DFT results

A neutral oxygen monovacancy (VO) (next to 2 Ca and 4 Sr) in cubic strontium calcium oxide (Sr3CaO4) (Pm-3m) (32-atom cell, from the pure elements) was studied in DFT-r2SCAN, where its defect formation energy equals 6.85 eV.

trigonal barium tantalum oxide (BaTa2O6) (P-31m) was studied in MS2 (remark: doubtful: it includes the strain energy of another functional's geometry), where its energy of formation equals -3.00 eV per atom.